Within r²SCAN, an O atom (bonded to 2 In and 1 Ga; 3.87 Å from the defect) at an O vacancy (charge +2; the missing O was bonded to 3 In; nearest metals In at 2.1 Å, In at 2.2 Å, In at 2.2 Å, Zn at 3.0 Å and In at 3.2 Å) in amorphous InGaZnO$_4$ (remark: not checked against measurements; a learned potential made the glass; without the cell's charged background, about 0.2 eV higher per unit of positive charge; with the core hole its sign may differ) is found to have an initial-state O 1s core-level binding energy shift relative to the O average in the defect-free film of -0.21 eV and an initial-state O 1s core-level binding energy shift relative to the same atom in the defect-free structure of -0.41 eV.